Relaxed structures from a DFT study of N on O's site near the interface of SiO2 on the polar faces of 4H-SiC

They can include metastable forms and reference structures, such as a clean host or a free molecule. Learned potentials proposed many of the starting structures, and made any amorphous part.

A periodic cell (C91H8NO62Si120, charge +3), relaxed in HSE06:
282
Lattice="11.0972 0 0 -0.4268 11.089 0 -0.8096 0.6209 25.9901" pbc="T T T"
C 4.049 4.6 0.508
C 3.169 7.593 0.629
C 7.965 1.012 0.722
C 4.926 1.601 0.651
C 0.951 5.246 0.701
C 6.162 6.823 0.707
C 8.275 8.998 0.698
C 10.852 0.076 0.767
C 1.883 2.347 0.765
C 10.008 3.006 0.788
C 7.022 3.848 0.78
C 9.199 6.008 0.78
C 0.189 8.256 0.807
C 5.306 9.783 0.78
C 2.318 10.528 0.764
Si 3.62 2.867 1.241
Si 2.755 5.836 1.184
Si 5.726 5.097 1.301
Si 4.874 8.058 1.337
Si 7.025 10.297 1.274
Si 1.455 0.626 1.386
Si 6.58 2.137 1.355
Si 0.589 3.531 1.398
Si 8.726 4.267 1.397
Si 7.842 7.313 1.361
Si 1.901 8.796 1.352
Si 9.975 9.475 1.383
Si 4.028 11.013 1.364
Si 9.628 1.324 1.504
Si -0.226 6.583 1.463
C 2.743 5.804 3.127
C 6.593 2.107 3.239
C 3.617 2.859 3.167
C 5.724 5.069 3.199
C 7.881 7.275 3.233
C 4.877 8.031 3.218
C 1.904 8.766 3.237
C 7.035 10.271 3.192
C 4.035 10.995 3.244
C 1.467 0.629 3.264
C 9.601 1.347 3.337
C 0.615 3.57 3.268
C 8.732 4.316 3.264
C -0.224 6.53 3.295
C 10.001 9.48 3.262
Si 5.304 3.346 3.846
Si 2.338 4.086 3.826
Si 4.445 6.302 3.828
Si 6.586 8.535 3.839
Si 6.166 0.388 3.865
Si 3.181 1.14 3.859
Si 0.208 1.855 3.926
Si 8.293 2.59 3.893
Si 10.439 4.801 3.899
Si 7.431 5.552 3.859
Si 1.5 7.04 3.863
Si 9.576 7.774 3.902
Si 3.605 9.27 3.87
Si 0.618 9.991 3.887
Si 8.723 10.713 3.903
C 5.31 3.335 5.747
C 2.339 4.083 5.735
C 7.439 5.55 5.747
C 4.449 6.298 5.728
C 6.589 8.517 5.735
C 6.168 0.371 5.757
C 3.182 1.129 5.76
C 0.2 1.855 5.797
C 8.294 2.587 5.773
C 10.44 4.805 5.773
C 1.49 7.028 5.752
C 9.582 7.763 5.776
C 3.606 9.257 5.76
C 0.621 9.987 5.777
C 8.723 10.711 5.78
Si 1.48 0.625 6.406
Si 9.582 1.352 6.382
Si 6.583 2.091 6.371
Si 3.607 2.849 6.383
Si 0.638 3.584 6.387
Si 8.727 4.316 6.372
Si 5.726 5.066 6.359
Si 2.76 5.797 6.388
Si -0.219 6.532 6.379
Si 7.863 7.278 6.369
Si 4.883 8.018 6.372
Si 1.905 8.753 6.391
Si 10.012 9.489 6.402
Si 7.016 10.228 6.389
Si 4.032 10.979 6.383
C 5.721 5.067 8.246
C 7.86 7.279 8.244
C 1.476 0.629 8.295
C 9.581 1.349 8.257
C 6.578 2.08 8.273
C 3.605 2.846 8.285
C 0.642 3.583 8.266
C 8.731 4.31 8.252
C 2.759 5.794 8.284
C -0.217 6.533 8.254
C 4.885 8.013 8.266
C 1.904 8.749 8.277
C 10.01 9.492 8.282
C 7.014 10.225 8.282
C 4.027 10.969 8.281
Si 6.997 3.832 8.812
Si 9.161 6.061 8.84
Si 7.892 0.853 8.876
Si 4.853 1.599 8.898
Si 1.905 2.357 8.936
Si 10.04 3.064 8.86
Si 4.031 4.564 8.929
Si 1.053 5.301 8.918
Si 6.162 6.783 8.899
Si 3.185 7.519 8.919
Si 0.195 8.253 8.899
Si 8.302 8.989 8.898
Si 5.304 9.73 8.911
Si 2.32 10.472 8.91
Si -0.663 11.22 8.914
C 10.052 3.051 10.726
C 6.979 3.811 10.692
C 9.153 6.049 10.694
C 7.89 0.855 10.821
C 1.914 2.368 10.844
C 4.04 4.562 10.842
C 1.053 5.298 10.822
C 6.162 6.769 10.8
C 3.189 7.521 10.822
C 0.185 8.247 10.781
C 8.298 8.983 10.786
C 5.304 9.731 10.811
C 2.313 10.475 10.793
C -0.678 11.236 10.805
C 4.851 1.593 10.869
Si 6.585 2.084 11.08
Si 8.736 4.291 11.147
Si 1.467 0.633 11.415
Si 5.755 5.044 11.438
Si -0.26 6.515 11.395
Si 7.88 7.24 11.399
Si 1.883 8.748 11.414
Si 10.013 9.496 11.394
Si 7.02 10.195 11.413
Si 9.595 1.397 11.483
Si 3.595 2.873 11.54
Si 0.612 3.585 11.474
Si 2.76 5.802 11.467
Si 4.895 8.007 11.466
Si 4 10.922 11.459
C 8.687 4.23 12.878
C 1.478 0.636 13.266
C 5.826 5.017 13.329
C -0.294 6.485 13.28
C 7.905 7.209 13.288
C 1.858 8.749 13.281
C 10.014 9.515 13.254
C 7.041 10.196 13.288
C 9.578 1.416 13.445
C 0.568 3.592 13.421
C 2.786 5.819 13.367
C 4.92 8.018 13.395
C 3.989 10.911 13.371
C 3.595 2.877 13.505
Si 7.651 5.397 13.849
Si 9.598 7.774 13.846
Si 5.717 11.338 13.846
Si 10.2 4.764 13.858
Si 1.406 7.028 13.892
Si 0.608 10.008 13.896
Si 8.739 10.736 13.921
Si 3.155 1.102 13.984
Si 0.234 1.84 14.005
Si 4.543 6.281 13.952
Si 6.675 8.454 13.971
Si 3.526 9.154 14.022
Si 8.411 2.856 14.085
Si 2.24 4.176 14.089
C 6.625 2.077 14.2
Si 5.296 3.436 14.163
C 8.815 4.445 15.202
N 6.276 1.118 15.284
H 1.225 7.11 15.332
O 9.554 7.917 15.467
O 0.641 10.197 15.532
O 8.737 10.502 15.535
O 2.963 0.953 15.603
O 0.448 1.654 15.649
O 4.771 6.287 15.576
O 7.023 8.54 15.586
O 3.281 8.977 15.628
O 2.008 4.501 15.693
O 5.349 3.786 15.754
Si 8.525 8.997 16.123
Si 1.516 0.521 16.236
H 8.848 4.546 16.282
Si 5.112 5.11 16.648
Si 6.255 1.048 17.033
Si 2.317 5.235 17.129
O 2.341 6.847 17.055
Si 3.015 8.319 17.111
H 10.464 1.934 17.174
O 7.521 1.968 17.364
O 5.961 10.557 17.432
O 3.81 4.802 17.536
O 4.938 1.669 17.749
O 6.227 5.468 17.741
O 8.86 9.021 17.669
O 1.614 0.446 17.831
O 4.484 8.304 17.761
O 10.065 1.691 18.014
O 2.024 9.161 18.059
O 1.392 4.688 18.329
Si 5.573 9.293 18.417
Si 8.657 2.3 18.46
O 8.731 3.916 18.605
O 8.915 6.614 18.775
Si 8.376 8.134 18.928
O 6.773 8.309 18.861
Si 1.454 10.376 18.963
Si 4.513 2.399 19.147
O 2.93 2.724 19.187
Si 5.847 5.22 19.346
O 5.406 3.678 19.47
Si 1.822 3.798 19.634
Si 8.681 5.217 19.569
O 0.06 10.084 19.707
O 8.193 1.535 19.808
H 4.833 6.149 19.835
O 4.98 9.916 19.758
O 2.524 10.712 20.145
O 0.48 3.1 20.208
O 7.205 5.368 20.212
O 4.855 1.375 20.335
O 8.955 8.766 20.28
Si 4.073 10.923 20.6
O 9.778 4.992 20.727
O 2.414 4.719 20.861
Si 10.065 9.783 20.854
Si 8.684 1.256 21.316
Si -0.538 3.702 21.324
O 9.29 11.099 21.385
O 9.501 2.583 21.774
O 1.062 6.756 21.771
O -0.294 9.044 22.096
O 4.562 10.708 22.133
O 7.362 1.001 22.238
Si 1.657 5.3 22.171
O 0.413 4.287 22.523
Si 0.176 7.67 22.759
Si 5.634 11.528 23.037
O 9.963 6.797 23.218
O 2.545 5.532 23.512
O 5.215 1.52 23.868
O 8.831 4.432 24.126
O 1.115 7.94 24.064
O 4.092 3.672 24.23
O 9.76 1.991 24.332
O 5.093 5.95 24.337
O 3.937 8.143 24.284
O 6.696 8.194 24.313
O 6.161 10.601 24.25
O 2.603 1.567 24.386
Si 9.589 5.847 24.444
O 2.42 10.102 24.357
O 8.715 10.333 24.356
O 0.003 11.193 24.351
Si 3.679 5.153 24.594
Si 4.063 2.175 24.746
Si 5.322 7.477 24.82
Si 2.442 8.541 24.757
Si 7.308 9.644 24.817
Si 1.504 11.291 24.903
Si 9.637 11.584 24.885
Si 8.796 3.078 25.047
O -0.115 5.694 25.317
O 7.444 2.101 25.351
O 8.574 6.727 25.385
H 0.99 2.978 25.661
H 6.244 4.455 25.676
H -0.639 8.824 25.703
H 4.47 10.416 25.677

A periodic cell (C182H16NO125Si240, charge +2, net moment 1 μB), relaxed in HSE06:
564
Lattice="10.6704 11.089 0 -11.524 11.089 0 -0.8096 0.6209 25.9901" pbc="T T T"
C 4.058 4.631 0.51
C 3.634 15.723 0.518
C -7.928 7.624 0.638
C 3.167 7.622 0.639
C 0.97 5.298 0.733
C -4.941 6.861 0.716
C 6.153 6.86 0.714
C -2.825 9.031 0.709
C 8.271 9.029 0.712
C -3.561 12.134 0.742
C 7.537 12.132 0.743
C -6.59 12.72 0.656
C 4.506 12.723 0.66
C 0.543 16.389 0.735
C 1.887 2.377 0.774
C -1.081 3.048 0.803
C -1.912 6.065 0.816
C 0.183 8.287 0.817
C -5.79 9.815 0.791
C 5.305 9.815 0.793
C -8.78 10.557 0.773
C 2.318 10.558 0.773
C -0.672 11.201 0.78
C 10.424 11.199 0.778
C 1.461 13.468 0.774
C -1.51 14.139 0.803
C -4.493 14.977 0.792
C 6.606 14.976 0.79
C -2.341 17.154 0.82
C -0.246 19.375 0.818
Si 2.752 5.849 1.177
Si -7.897 13.984 1.238
Si 3.201 13.986 1.243
Si 2.325 16.94 1.179
Si -6.221 8.083 1.338
Si 4.875 8.084 1.34
Si -4.063 10.325 1.277
Si 7.034 10.324 1.281
Si -5.791 16.216 1.299
Si 5.31 16.216 1.302
Si 0.607 3.576 1.394
Si -2.359 4.316 1.398
Si -0.226 6.582 1.445
Si -3.243 7.319 1.353
Si 1.895 8.816 1.353
Si -1.116 9.497 1.383
Si -7.063 11.04 1.367
Si 4.034 11.042 1.37
Si -10.066 11.747 1.389
Si 1.034 11.749 1.39
Si -4.929 13.262 1.357
Si 6.17 13.261 1.359
Si 0.18 14.667 1.394
Si -2.788 15.406 1.4
Si -0.654 17.671 1.447
Si -3.673 18.409 1.356
Si 1.467 19.904 1.351
Si -1.545 20.586 1.385
Si -1.891 12.452 1.507
Si 9.206 12.451 1.508
C 2.751 5.839 3.132
C 2.322 16.928 3.133
C -3.22 7.315 3.238
C -6.221 8.068 3.223
C 4.877 8.069 3.226
C 1.906 8.801 3.242
C -4.063 10.309 3.199
C 7.033 10.308 3.201
C -7.063 11.031 3.249
C -4.931 13.236 3.247
C 6.167 13.235 3.245
C -7.904 13.983 3.17
C 3.193 13.983 3.171
C -5.798 16.196 3.204
C 5.301 16.196 3.203
C -3.65 18.404 3.242
C 1.476 19.889 3.241
C 0.62 3.605 3.273
C -2.361 4.352 3.271
C -0.22 6.567 3.299
C -1.098 9.517 3.266
C 4.035 11.032 3.25
C -10.057 11.752 3.27
C 1.042 11.753 3.27
C -1.922 12.473 3.343
C 9.175 12.472 3.343
C 0.192 14.694 3.273
C -2.79 15.442 3.275
C -0.65 17.656 3.301
C -1.526 20.605 3.268
Si 2.34 4.123 3.821
Si 4.446 6.339 3.824
Si -4.506 8.565 3.831
Si 6.591 8.568 3.839
Si -6.216 14.473 3.842
Si 4.883 14.471 3.845
Si 1.915 15.21 3.824
Si 4.02 17.424 3.822
Si 0.209 1.891 3.924
Si -0.652 4.839 3.894
Si -3.66 5.589 3.853
Si 1.498 7.068 3.853
Si -1.515 7.799 3.888
Si -7.493 9.3 3.862
Si 3.607 9.304 3.869
Si 0.619 10.022 3.881
Si -2.37 10.745 3.897
Si 8.724 10.746 3.903
Si -5.354 11.513 3.859
Si 5.744 11.513 3.865
Si -8.342 12.264 3.854
Si 2.759 12.264 3.859
Si -0.215 12.98 3.922
Si -3.227 13.718 3.89
Si 7.871 13.717 3.892
Si -1.079 15.929 3.894
Si -4.088 16.681 3.856
Si 1.069 18.155 3.854
Si -1.945 18.889 3.892
Si 0.189 21.11 3.882
C 2.342 4.122 5.736
C -3.656 5.588 5.746
C 4.452 6.34 5.732
C -4.509 8.556 5.732
C 6.59 8.559 5.744
C 4.885 14.463 5.746
C 1.915 15.208 5.738
C 4.024 17.424 5.728
C 0.2 1.892 5.8
C -0.654 4.843 5.774
C 1.495 7.068 5.752
C -1.512 7.801 5.772
C -7.493 9.295 5.759
C 3.608 9.298 5.765
C 0.623 10.024 5.778
C -2.373 10.748 5.781
C 8.722 10.749 5.784
C -5.356 11.499 5.759
C 5.743 11.499 5.758
C -8.342 12.257 5.761
C 2.757 12.256 5.764
C -0.224 12.981 5.799
C -3.229 13.715 5.779
C 7.869 13.714 5.774
C -6.213 14.465 5.752
C -1.082 15.932 5.776
C -4.084 16.68 5.753
C 1.063 18.154 5.752
C -1.942 18.89 5.778
C 0.192 21.113 5.779
Si 0.639 3.623 6.379
Si -2.37 4.353 6.369
Si 2.763 5.839 6.381
Si -0.214 6.572 6.367
Si -3.232 7.317 6.352
Si -6.214 8.056 6.359
Si 4.885 8.063 6.372
Si 1.91 8.792 6.387
Si -1.083 9.524 6.392
Si -4.081 10.264 6.377
Si 7.014 10.272 6.396
Si -7.067 11.015 6.371
Si 4.038 11.021 6.389
Si -10.047 11.752 6.399
Si 1.057 11.75 6.401
Si -1.939 12.478 6.373
Si 9.15 12.478 6.384
Si -4.94 13.22 6.363
Si 6.158 13.22 6.375
Si -7.918 13.979 6.374
Si 3.186 13.975 6.384
Si 0.214 14.711 6.379
Si -2.794 15.448 6.364
Si -5.798 16.2 6.352
Si 5.302 16.191 6.354
Si 2.335 16.925 6.378
Si -0.646 17.661 6.371
Si -3.661 18.412 6.367
Si 1.476 19.878 6.383
Si -1.517 20.615 6.398
C -2.364 4.349 8.249
C -0.209 6.575 8.245
C -3.234 7.321 8.23
C -5.803 16.2 8.245
C 5.299 16.192 8.24
C 0.647 3.623 8.261
C 2.762 5.835 8.286
C -6.213 8.053 8.258
C 4.888 8.058 8.274
C 1.91 8.792 8.28
C -1.082 9.53 8.28
C -4.083 10.261 8.276
C 7.014 10.274 8.29
C -7.07 11.004 8.277
C 4.035 11.016 8.288
C -10.046 11.755 8.294
C 1.053 11.753 8.295
C -1.938 12.476 8.254
C 9.15 12.474 8.258
C -4.943 13.209 8.282
C 6.154 13.208 8.259
C -7.918 13.975 8.284
C 3.186 13.968 8.285
C 0.215 14.71 8.263
C -2.79 15.442 8.251
C 2.331 16.922 8.279
C -0.645 17.661 8.254
C -3.663 18.412 8.252
C 1.476 19.875 8.276
C -1.515 20.618 8.285
Si -1.056 3.098 8.846
Si -1.931 6.103 8.815
Si -1.482 14.192 8.85
Si 6.566 14.938 8.83
Si -4.523 14.973 8.796
Si -2.363 17.196 8.838
Si 1.054 5.34 8.909
Si -4.932 6.819 8.877
Si 3.189 7.562 8.917
Si 0.203 8.293 8.895
Si -2.791 9.025 8.884
Si -5.792 9.764 8.899
Si 5.309 9.781 8.921
Si -8.78 10.508 8.902
Si 2.335 10.517 8.914
Si -0.657 11.258 8.905
Si -3.623 11.973 8.857
Si 7.448 12.001 8.914
Si -6.679 12.723 8.879
Si 4.457 12.735 8.937
Si -9.621 13.485 8.927
Si 1.486 13.484 8.922
Si -7.491 15.695 8.921
Si 3.608 15.689 8.912
Si 0.626 16.429 8.908
Si -5.362 17.918 8.898
Si 2.759 18.643 8.907
Si -0.235 19.382 8.895
Si -3.23 20.13 8.906
Si -1.095 22.349 8.905
C -1.035 3.084 10.709
C -1.93 6.108 10.663
C -1.479 14.179 10.72
C -4.543 14.948 10.679
C 6.56 14.928 10.68
C -2.372 17.18 10.699
C 1.058 5.335 10.82
C -4.93 6.819 10.774
C -7.907 7.557 10.815
C 3.194 7.562 10.825
C 0.197 8.29 10.785
C -2.793 9.025 10.778
C -5.791 9.766 10.808
C 5.309 9.779 10.826
C -8.78 10.509 10.792
C 2.326 10.521 10.803
C -11.764 11.266 10.799
C -0.677 11.275 10.803
C -3.633 11.979 10.811
C 7.455 12.005 10.825
C -9.605 13.492 10.842
C 1.48 13.493 10.829
C -7.481 15.689 10.84
C 3.612 15.69 10.819
C 0.623 16.424 10.818
C -5.362 17.899 10.807
C -0.242 19.373 10.785
C -3.232 20.122 10.803
C -6.672 12.716 10.863
C 4.454 12.735 10.867
Si -4.937 13.216 10.979
Si -2.361 4.343 11.085
Si -2.788 15.421 11.138
Si -5.324 5.079 11.379
Si -0.256 6.554 11.385
Si -3.211 7.277 11.372
Si 1.897 8.798 11.416
Si -1.078 9.534 11.383
Si -4.074 10.229 11.396
Si 7.018 10.277 11.441
Si -7.094 10.954 11.445
Si -10.056 11.756 11.405
Si 1.046 11.761 11.406
Si 6.181 13.247 11.447
Si -5.768 16.175 11.427
Si 2.338 16.92 11.447
Si -0.686 17.642 11.392
Si -3.645 18.381 11.4
Si 1.459 19.868 11.406
Si -1.514 20.624 11.393
Si -1.508 1.42 11.452
Si 0.607 3.619 11.461
Si 2.762 5.844 11.459
Si -6.198 8.035 11.45
Si 4.898 8.062 11.466
Si 4.022 10.997 11.479
Si -1.931 12.523 11.466
Si -7.926 13.999 11.523
Si 3.176 13.984 11.499
Si 0.185 14.706 11.455
C -2.35 4.325 12.808
C -2.849 15.364 12.874
C -1.08 9.551 13.25
C -5.277 5.071 13.257
C -0.282 6.523 13.28
C -3.188 7.244 13.267
C 1.877 8.798 13.29
C -4.052 10.221 13.282
C 7.018 10.281 13.329
C -10.042 11.758 13.262
C 1.041 11.766 13.262
C -5.695 16.137 13.331
C -0.725 17.614 13.288
C -3.626 18.352 13.295
C 1.434 19.866 13.279
C -1.51 20.642 13.261
C -1.506 1.448 13.427
C 0.576 3.624 13.419
C 2.79 5.857 13.366
C -6.177 8.037 13.395
C 4.92 8.062 13.399
C -7.108 10.938 13.375
C 4.018 10.984 13.401
C -1.965 12.543 13.447
C 6.198 13.264 13.376
C 0.13 14.713 13.405
C 2.354 16.939 13.351
C -7.918 13.994 13.498
C 3.154 14.008 13.463
Si -0.903 4.788 13.841
Si -3.456 5.416 13.783
Si -1.496 7.801 13.825
Si -5.379 11.359 13.805
Si -1.319 15.889 13.845
Si -3.874 16.541 13.841
Si -2.738 2.872 13.87
Si -6.543 6.277 13.913
Si 4.542 6.328 13.946
Si 1.415 7.076 13.885
Si -10.487 10.037 13.883
Si 0.617 10.046 13.886
Si -2.354 10.762 13.912
Si 8.728 10.775 13.927
Si 0.986 18.142 13.89
Si -1.932 18.906 13.853
Si 0.229 1.869 13.993
Si -4.423 8.47 13.951
Si 6.662 8.535 13.967
Si -7.567 9.164 14.015
Si 3.551 9.23 14.033
Si 5.742 11.525 13.972
Si -8.373 12.219 13.969
Si 2.732 12.236 13.965
Si -0.197 12.963 13.997
Si 4.926 14.497 13.957
Si 1.82 15.281 14.045
Si 2.24 4.212 14.075
Si -3.096 13.999 14.083
C -4.909 13.144 14.236
Si -6.242 14.575 14.163
C -2.375 4.401 15.127
C -2.71 15.572 15.2
H 1.237 7.144 15.326
N -5.235 12.236 15.289
H 0.824 18.223 15.337
O -6.297 6.162 15.537
O -1.542 7.943 15.45
O -10.434 10.213 15.523
O 0.649 10.227 15.528
O -2.377 10.526 15.534
O -1.989 19.038 15.481
O 0.459 1.666 15.646
O 4.771 6.302 15.576
O -4.08 8.559 15.573
O 6.992 8.57 15.593
O -7.796 8.949 15.627
O 3.313 8.995 15.65
O 8.74 10.519 15.553
O 5.633 11.565 15.585
O -8.544 12.071 15.596
O 2.513 12.117 15.59
O 5.1 14.723 15.582
O 2.027 4.518 15.689
O -0.008 12.761 15.65
O 1.546 15.587 15.652
O -6.175 14.888 15.76
Si -2.576 9.01 16.105
Si -3.038 20.105 16.131
H -2.396 4.445 16.212
Si -9.993 11.624 16.223
Si 1.09 11.644 16.225
H -2.672 15.665 16.281
Si 4.759 16.003 16.511
Si -6.412 16.223 16.648
H -0.705 1.851 17.089
Si 2.316 5.254 17.122
O 2.322 6.865 17.062
Si -8.055 8.276 17.102
Si 3.043 8.321 17.117
Si -5.25 12.132 17.075
Si 1.973 16.233 17.089
O 2.049 17.848 17.072
Si 5.776 11.881 17.153
H -1.054 12.968 17.157
O 7.017 12.893 17.337
O -5.1 10.554 17.432
O -3.981 13.052 17.358
O 3.446 15.647 17.377
O -7.711 15.921 17.543
O -4.843 5.303 17.647
O -2.239 9.006 17.655
O 4.448 12.612 17.738
O -5.285 16.55 17.741
O -2.781 20.076 17.696
O 4.503 8.208 17.792
O -6.601 8.33 17.78
O -9.87 11.503 17.818
O 1.189 11.543 17.825
O -6.579 12.744 17.751
O -1.082 1.626 17.945
O 6.023 10.442 17.864
O -9.097 9.088 18.031
O -1.447 12.736 18.006
O 2.086 9.189 18.079
O 1.39 4.692 18.316
O 1.081 15.714 18.328
Si -5.489 9.286 18.426
Si 8.168 13.297 18.399
O -2.424 3.834 18.53
Si -2.838 13.369 18.46
Si 5.535 9.108 18.645
O -2.748 14.982 18.588
O -2.197 6.55 18.697
O -4.306 8.277 18.847
O -2.566 17.662 18.788
Si -2.703 8.078 18.893
Si -9.625 10.326 18.936
Si 1.457 10.388 18.964
Si -3.156 19.163 18.97
O 6.755 8.132 19.052
Si 4.113 13.352 19.146
Si -7.021 13.482 19.147
Si -5.249 5.086 19.244
O -8.597 13.816 19.159
O 2.55 13.734 19.288
Si -5.652 16.29 19.347
O 5.034 14.624 19.428
Si -2.438 5.145 19.487
O -6.109 14.749 19.452
Si 1.814 3.797 19.619
Si -2.806 16.265 19.577
H -6.305 5.996 19.679
O 0.051 10.062 19.672
Si 1.455 14.849 19.664
O -0.345 21.157 19.695
O -6.035 9.941 19.771
O -3.331 12.619 19.802
O 7.759 12.576 19.787
H -6.664 17.204 19.864
O 4.8 9.586 19.983
O -3.915 5.316 20.129
O -8.528 10.641 20.102
O 0.481 3.074 20.175
O -2.098 8.672 20.249
O 2.481 10.739 20.185
O 0.09 14.169 20.204
O -4.289 16.398 20.207
O 4.535 12.288 20.274
O -6.696 12.457 20.334
O -2.525 19.814 20.285
O -1.338 4.936 20.643
Si -7.001 10.905 20.604
Si 4.038 10.815 20.678
O -1.724 16.029 20.739
O 2.406 4.709 20.846
Si -1.027 9.732 20.831
O 2.017 15.798 20.879
Si -1.432 20.851 20.854
Si -0.549 3.674 21.289
O -1.846 11.031 21.334
Si -2.837 12.311 21.31
Si 8.248 12.313 21.299
Si -0.925 14.749 21.337
O 9.294 11.073 21.358
O -1.6 2.552 21.742
O 1.058 6.742 21.766
O -1.972 13.609 21.758
O 0.63 17.822 21.774
O -0.276 9.028 22.078
O -6.525 10.707 22.137
O -0.682 20.127 22.09
Si 1.651 5.286 22.168
O 4.518 10.723 22.22
O -4.167 12.086 22.218
O 6.924 12.059 22.214
Si 1.249 16.381 22.19
O 0.4 4.271 22.478
O 0.025 15.338 22.525
Si 0.182 7.657 22.772
Si -0.238 18.748 22.778
Si -5.463 11.542 23.052
Si 5.63 11.553 23.073
O -1.125 6.796 23.227
O -1.551 17.895 23.233
O 2.545 5.509 23.497
O 2.132 16.641 23.516
O -6.319 12.639 23.84
O 4.808 12.679 23.859
O -2.259 4.461 24.131
O 1.132 7.938 24.058
O -2.684 15.553 24.128
O 0.712 19.032 24.062
O -7.41 14.787 24.236
O 3.66 14.793 24.236
O -1.333 2.028 24.333
O -6.006 5.989 24.338
O -7.159 8.181 24.288
O -4.417 8.244 24.306
O 3.928 8.175 24.287
O -4.928 10.644 24.268
O 6.167 10.657 24.292
O -1.767 13.12 24.341
O -6.444 17.079 24.328
O -4.853 19.338 24.304
O -8.697 10.125 24.355
O 2.389 10.118 24.355
O -2.385 10.379 24.359
O -11.097 11.236 24.356
O 0.001 11.247 24.355
O -8.909 12.677 24.388
O 2.202 12.669 24.384
O -2.814 21.463 24.359
Si -1.501 5.876 24.493
Si -1.93 16.971 24.495
Si -7.844 16.264 24.608
Si 3.258 16.273 24.622
Si -5.775 7.513 24.839
Si 5.314 7.514 24.836
Si -8.652 8.568 24.779
Si 2.436 8.564 24.779
Si -3.783 9.675 24.841
Si 7.31 9.677 24.846
Si -7.452 13.291 24.759
Si 3.648 13.299 24.765
Si -9.597 11.321 24.92
Si 1.501 11.321 24.92
Si -1.463 11.629 24.908
Si 9.633 11.624 24.904
Si -2.293 3.118 25.067
Si -2.726 14.212 25.068
O -0.094 5.664 25.313
O -0.524 16.758 25.315
O -2.536 6.763 25.377
O -4.079 13.234 25.357
O 7.031 13.225 25.36
O -2.972 17.85 25.379
H 0.995 3.006 25.67
H -0.644 8.862 25.713
H -6.629 10.448 25.688
H 4.467 10.447 25.691
H 0.569 14.097 25.67
H -5.272 15.586 25.688
H 5.828 15.584 25.686
H -1.074 19.949 25.714
